Calculated properties

crystal & space group & case & method & remark & result \\
\hline
TiTa2Nb3C3 & No. 146 & neutral vacant titanium site, 36-atom supercell, elemental reference states & r2SCAN+D3(BJ) & - & formation energy 5.66 eV \\
CaRhPtGa2 & P4/nmm & (100) surface, 8.5 Å film & vdW-DF-cx & doubtful: it includes the strain energy of another functional's geometry & surface energy 1.44 J/m2 \\
Ag4Al7 & C2/m & - & SevenNet-l3i5 (machine-learned potential) & - & lowest optical phonon at the zone centre (negative if imaginary) 47.54 cm⁻¹ \\
BeZn3SeS3 & No. 160 & - & DFT-HSE06 & - & shear modulus (Hill average) 38.90 GPa; Young's modulus (Hill average) 99.77 GPa; energy of mixing from BeZn3Se4 and BeZn3S4 in the P-43m structure 8.489 meV/atom; Poisson's ratio (Hill average) 0.282; longitudinal speed of sound in a polycrystal 5.579 km/s; transverse speed of sound in a polycrystal 3.073 km/s \\